| compound | space group | system | functional | remark | result |
|---|---|---|---|---|---|
| β-trisilicon tetranitride | P6_3/m | Fe_{i} defect, charge -2, spin 1, about Cs symmetry, nucleus: Si with 4 N at 1.79 to 1.89 Å and 1 Fe at 2.29 Å, 2.29 Å from the atom with the most spin, mean of 2 alike | r2SCAN on HSE06 geometries | - | net spin within the atom's Voronoi cell -0.087 electrons |
| o-hafnium(IV) oxide | Pca2_1 | V_{O}–V_{Hf} pair, charge -1, spin 1/2, on the O site with 3 Hf at a mean 2.10 Å, about C1 symmetry, nucleus: Hf with 7 O at 2.06 to 2.25 Å, 3.79 Å from the atom with the most spin | r2SCAN on HSE06 geometries | this charge is never the stable one; the electron may be partly the host's own | net spin within the atom's Voronoi cell 0.003 electrons |
| diamond cubic Si | Fd-3m | vacancy of Si next to a vacancy of Si, charge +1, spin 1/2, about C2h symmetry, nucleus: Si with 3 Si at 2.36 to 2.44 Å, 3.7 Å from the atom with the most spin, mean of 4 alike | r2SCAN on HSE06 geometries | the ground state is unsure; not the lowest state that a search found | net spin within the atom's Voronoi cell 0.012 electrons |
| hexagonal La2O3 | P-3m1 | vacancy of La next to a vacancy of O, charge -2, spin 1/2, on the O site with 4 La at a mean 2.39 Å, about Cs symmetry, nucleus: La with 6 O at 2.31 to 2.83 Å, with the most spin | HSE06 | - | net spin within the atom's Voronoi cell 0.217 electrons; s-projected spin magnetization within the atom's PAW sphere 0.006 electrons; l = 1 component of the spin population in the atom's PAW sphere 0.006 electrons; d-orbital spin population in the atom's PAW sphere 0.057 electrons; f component of the site's PAW-sphere spin magnetisation 0.005 electrons |
| monoclinic indium gallium zinc oxide | P2/m | V_{Ga}–Sn_{In} pair, Ga and Zn ordered in rows, charge -1, spin 1/2, on the In site with 6 O at a mean 2.19 Å, about C1 symmetry, nucleus: Zn with 4 O at 1.94 to 2.00 Å, 1.97 Å from the atom with the most spin | DD-PBE0 on HSE06 geometries | - | net spin within the atom's Voronoi cell 0.007 electrons |
| α-quartz silicon(IV) oxide | - | F_{i}–B_{Si} pair, charge -1, spin 1/2, about C1 symmetry, nucleus: F with 1 Si at 1.64 Å, part of the defect, 2.36 Å from the atom with the most spin | HSE06 | - | net spin within the atom's Voronoi cell 0.003 electrons; l = 1 component of the spin population in the atom's PAW sphere 0.003 electrons |
| monoclinic ZrO2 | P21/c | interstitial H next to interstitial O, charge 0, spin 1/2, about C1 symmetry, nucleus: Zr with 8 O at 2.10 to 2.40 Å, 2.21 Å from the atom with the most spin | r2SCAN on HSE06 geometries | this charge is never the stable one | net spin within the atom's Voronoi cell -0.009 electrons |
| gallium monophosphide | - | P_{i} defect, charge 0, spin 1/2, about Cs symmetry, nucleus: P with 1 P at 2.10 Å and 1 Ga at 2.24 Å, part of the defect and with the most spin | r2SCAN on HSE06 geometries | - | net spin within the atom's Voronoi cell 0.535 electrons |
| 4H-carborundum | P6_3mc | V_{Si}–V_{C} pair, 4H polytype, charge +1, spin 3/2, on the hexagonal site of C and the hexagonal site of Si, about C3v symmetry, nucleus: C with 4 Si at 1.88 to 1.89 Å, 2.91 Å from the atom with the most spin, mean of 3 alike | r2SCAN on HSE06 geometries | a state with opposed spins is lower; not HSE06's ground state | net spin within the atom's Voronoi cell 0.044 electrons |
| HfSiO4 | I41/amd | Ge on Hf's site, charge -1, spin 1/2, about C2v symmetry, nucleus: Ge with 6 O at 2.07 to 2.20 Å, part of the defect and with the most spin | PBEsol on HSE06 geometries | this charge is never the stable one | net spin within the atom's Voronoi cell 0.411 electrons |
| antiferrodistortive strontium titanium trioxide | - | V_{Ti} defect, charge -1, spin 1/2, about C1 symmetry, nucleus: O with 1 O at 1.32 Å, 1 Ti at 2.39 Å and 4 Sr at 2.74 to 2.84 Å, 1.32 Å from the atom with the most spin | r2SCAN on HSE06 geometries | this charge is never the stable one; the state is in doubt; some of the distortion may be the host's own | net spin within the atom's Voronoi cell 0.423 electrons |
| indium monophosphide | - | V_{P} defect, charge +2, spin 1/2, about C3v symmetry, nucleus: P with 4 In at 2.51 to 2.59 Å, 5.05 Å from the atom with the most spin, mean of 3 alike | PBEsol on HSE06 geometries | this charge is never the stable one | net spin within the atom's Voronoi cell 0.017 electrons |
| gallium mononitride | - | Fe_{Ga} defect, charge 0, spin 5/2, about C3v symmetry, nucleus: Ga with 4 N at 1.94 to 1.95 Å, 3.19 Å from the atom with the most spin, mean of 6 alike | HSE06 | - | net spin within the atom's Voronoi cell 0.009 electrons; s-projected spin magnetization within the atom's PAW sphere 0.002 electrons; l = 1 component of the spin population in the atom's PAW sphere 0.004 electrons; d-orbital spin population in the atom's PAW sphere 0.004 electrons |
| gallium monoarsenide | - | V_{As} defect, charge 0, spin 1/2, about Cs symmetry, nucleus: Ga with 4 As at 2.45 to 2.46 Å, 4.14 Å from the atom with the most spin, mean of 2 alike | PBEsol on HSE06 geometries | this charge is never the stable one | net spin within the atom's Voronoi cell 0.027 electrons |
| rutile TiO2 | P42/mnm | vacancy of O, charge +1, spin 1/2, about Cs symmetry, nucleus: O with 3 Ti at 1.87 to 1.99 Å, 1.99 Å from the atom with the most spin | r2SCAN on HSE06 geometries | the defect's images may have set the spin's place; its structure isn't quite that of the measured centre | net spin within the atom's Voronoi cell 0.013 electrons |
| bixbyite diindium trioxide | Ia-3 | Co_{In} defect, charge 0, spin 2, on the In site with 6 O at a mean 2.18 Å, about S6 symmetry, nucleus: In with 6 O at 2.13 to 2.24 Å, 3.81 Å from the atom with the most spin, mean of 6 alike | HSE06 | - | net spin within the atom's Voronoi cell 0.002 electrons; l = 1 component of the spin population in the atom's PAW sphere 0.001 electrons; d-orbital spin population in the atom's PAW sphere 0.001 electrons |